Computed values

Calculations on NbO (#119) with HSE06 (remark: doubtful: it includes the strain energy of another functional's geometry) yield an energy of formation of -1.47 eV/atom. As measured, NbO (Pm-3m) has a formation enthalpy of -98.4 kcal/mol (298 K, solid-electrolyte emf).